{"formula": "tetragonal Mn4Fe", "sg": "I4/m, #87", "xc": "PBEsol", "lattice constant a [Å]": 5.550, "lattice constant c [Å]": 3.429, "density [g/cm³]": 8.666, "mean distance to the nearest neighbour [Å]": 2.428, "shortest distance from Mn to its first shell of neighbours [Å]": 2.420, "longest distance from Mn to its first shell of neighbours [Å]": 2.505}
{"formula": "InGa2B2As5", "sg": "R3m", "case": "at 6 GPa", "xc": "PBEsol", "volume [Å³ per atom]": 18.6}
{"formula": "rhombohedral InAuPtCa", "sg": "R3m, #160", "case": "fixed SrPtAuIn cell", "xc": "PBEsol", "resistivity times mean free path, ρλ (in the basal plane) [10⁻¹⁶ Ω m²]": 9.999, "resistivity times mean free path, ρλ (along c) [10⁻¹⁶ Ω m²]": 27.47}
{"formula": "cubic CoRuTa6", "sg": "Pm-3, #200", "xc": "r²SCAN", "volume [Å³ per atom]": 16.5}